DFT results

Compound	Method	Remark	net magnetization [Bohr magnetons per atom]	lab value
hcp Ni	PBE	doubtful	0.59	Ni (fcc, Fm-3m): saturation moment per atom 0.6 μB